DFT results

Within MVS, the Zr_Hf defect in tetragonal HfNbTi3C5 in I4mm (1 in 5) is found to have a near-Fermi-level density of states (DOS, window half-width ≈ 0.4 eV) of 0.200 states/eV per atom.

Within PET-MAD-S 1.6 (machine-learned potential), tetragonal YIrSi3 in I4mm is found to have a formation energy per atom of -0.8 eV/atom.

triclinic PdGeSe4 in P-1 was studied in rVV10, where its near-Fermi-level density of states (DOS, window half-width ≈ 0.4 eV) equals 0.396 states/eV per atom.

The (1 0 0) face of monoclinic Pt8PdAl2 in C2/m (13.3 Å film) was studied in optB88-vdW, where its near-Fermi-level density of states (DOS, window half-width ≈ 0.2 eV) equals 0.749 states/eV per atom.

rhombohedral ordered K0.5Rb0.5PtF6 in R-3m was studied in r²SCAN, where its average volume per atom equals 15 Å³/atom.

Within HSE, a neutral Sb vacancy (next to 8 Cs and 3 Rb) in Cs4RbKSb2 in P-6m2 (32-atom cell) is found to have a maximum site-projected spin moment of 0.006 μB.

Within LDA, Sc8Cd3Ag in C2/m (remark: doubtful: it includes the strain energy of another functional's geometry) is found to have a ΔH_mix relative to Sc2Cd (I4/mmm) and Sc2Ag (I4/mmm) of 12.71 meV atom⁻¹.

A film with its surfaces parallel to the (010) planes of CaAgGe2 (about 8 Å thick (on the ordered crystal's own axes), with Au for the outermost Ag) was studied in HISS, where its calculated band gap equals 0.0 eV.